germanium carbide (R-3m), +2.4% uniaxial strain along [0001], other dimensions held; PBEsol (remark: doubtful: the gap is so narrow that the bands may be inverted); electron effective mass m*: 0.29 mₑ
rutile tin dioxide (P42/mnm), +0.75% biaxial strain in the (001) plane; LDA (VWN); electron effective mass m*: 0.17 mₑ; vs measured: unstrained SnO2 (P42/mnm): electron mass = 0.3 m_e (density-of-states)
cubic boron arsenide, +1.5% uniaxial strain along [111]; PBE+D3(BJ); electron effective mass m*: 0.30 mₑ
LiYS2 (R-3m), on the lattice of LiYSe2; WC; electron effective mass m*: 0.54 mₑ